Formula & Space group & System & observed & Functional & Remark & Result \\
\hline
Zr$_{3}$RuZn$_{2}$ & P4/mmm, #123 & - & - & SG4 & doubtful: the average over energy may be far from the value at the Fermi level itself, and can even change the other way & density of states within about 0.4 eV of the Fermi level 0.552 states/eV per atom \\
MnS6F2 & C2/m & -1.2% biaxial strain in the (010) plane & - & OFR2 & - & magnetic moment 0.56 μB/atom \\
TiV$_{2}$CrN$_{4}$ & P2/m, #10 & - & - & r²SCAN & doubtful & magnetic moment 0.36 μB/atom \\
Y$_{5}$CoHg$_{4}$ & P4/mmm, #123 & at 1 GPa & - & HSE03 & - & magnetic moment 0.07 μB/atom \\
FePt$_{2}$Zn & Pmmm, #47 & spins parallel & - & HISS & - & density of states within about 0.4 eV of the Fermi level 0.208 states/eV per atom; spin polarisation near the Fermi level -8.23 %; largest spin moment on one atom 3.465 μB \\
Sn$_{2}$SeTe & Pmn2$_{1}$, #31 & +0.8% uniaxial strain along [100] & - & evGW@r2SCAN & - & computed smallest direct gap 1.118 eV \\
Co$_{2}$Ag$_{3}$Cu$_{3}$ & Amm2, #38 & +1.5% shear strain between [010] and [001] & - & r²SCAN & - & magnetic moment 0.45 μB/atom \\
Mo$_{4}$Ge$_{3}$Sn & Amm2, #38 & at 1 GPa & - & LDA & - & computed band gap 0.00 eV \\
CsLaCdS3 & Cmcm & - & - & HSE06 & - & density 4.189 g/cm³; mean distance to the nearest neighbour 2.766 Å; lattice constant a 4.328 Å; lattice constant b 15.62 Å; lattice constant c 11.27 Å \\
CuZnS$_{2}$O$_{8}$ & C2/m, #12 & +1.5% biaxial strain in the (001) plane & - & PBEsol & - & density of states within about 0.4 eV of the Fermi level 0.192 states/eV per atom; spin polarisation near the Fermi level -68.34 %; largest spin moment on one atom 0.637 μB; energy relative to the unstrained cell 2.485 meV/atom; mean in-plane stress, positive in tension 2.361 GPa \\
N (elemental nitrogen) & Immm, #71 & at 3 GPa & N2 (solid) at ambient pressure: density = 1.0265 g/cm³ & HSE06+D3 & - & lattice constant a 3.314 Å; lattice constant b 4.296 Å; lattice constant c 4.416 Å; density 1.480 g/cm³; mean distance to the nearest neighbour 1.101 Å; shortest distance from N to its first shell of neighbours 1.101 Å \\
GeCl$_{3}$ & R$\bar{3}$, #148 & - & - & rev-vdW-DF2 & doubtful & hole mass (harmonic mean over directions) 2.369 m_e \\
MnSn$_{6}$ & Cmcm, #63 & - & - & PBEsol & - & density of states within about 0.4 eV of the Fermi level 0.622 states/eV per atom; spin polarisation near the Fermi level -14.75 %; largest spin moment on one atom 3.076 μB \\
RbPbBi & P63mc & +3% biaxial strain in the (11-20) plane & - & HSE06 & - & strain normal to the (11-20) plane -1.837 % \\
Cr$_{2}$Pd$_{3}$Pt$_{3}$ & Fmmm, #69 & no spin & - & N12 & - & density of states within about 0.4 eV of the Fermi level 1.839 states/eV per atom \\
hexagonal cadmium monosulfide & - & +1% uniaxial strain along [1-100] & unstrained CdS (greenockite, P63mc): density = 4.9 g/cm³ (298 K); unstrained CdS (hP4, P63mc): a = 4.15 Å & HSE06 & - & lattice constant a 4.199 Å; lattice constant c 6.763 Å; density 4.679 g/cm³; mean distance to the nearest neighbour 2.552 Å; shortest distance from S to its first shell of neighbours 2.552 Å; longest distance from S to its first shell of neighbours 2.557 Å \\
Zn$_{4}$STe$_{3}$ & P3m1, #156 & - & - & GAM & - & bulk modulus 39 GPa \\
Ti2NbGa2 & P4/mbm & - & - & PET-OMat-S (machine-learned potential) & - & volume 16.7 Å³/atom \\
Sr$_{5}$Se$_{4}$Te & I4/m, #87 & - & - & SOGGA & - & computed band gap 1.82 eV \\
TaNbWMo & F$\bar{4}$3m, #216 & - & TaNbWMo (Im-3m): Young's modulus = 220 GPa & PBEsol & - & density of states within about 0.2 eV of the Fermi level 0.610 states/eV per atom; mean Fermi velocity 7.759 10⁵ m/s; shear modulus (Hill average) 85.30 GPa; Young's modulus (Hill average) 229.7 GPa; elastic constant C11 401.1 GPa; elastic constant C12 173.4 GPa \\
Sr4As2O & I4mm & - & - & r²SCAN & - & computed smallest direct gap 1.613 eV \\
Cd2ZnTi & P4/mmm, No. 123 & on the lattice of TiZnIn2 & - & HSE06 & doubtful & bulk modulus 75 GPa \\
In$_{4}$AsP$_{3}$S$_{8}$Se$_{8}$ & C2, #5 & - & - & PET-OMat-S (machine-learned potential) & - & volume 28.8 Å³/atom \\
stannite-type Cu$_{2}$HgSnS$_{4}$ & - & - & - & PET-OMat-S (machine-learned potential) & - & formation energy -0.30 eV/atom \\